Computed values

Crystal; Space group; Functional; E_f [eV per atom]
BaPtP₂O₇; Pnna, No. 52; r2SCAN+rVV10; -2.31
Ag₂Au; Immm, No. 71; r²SCAN; -0.07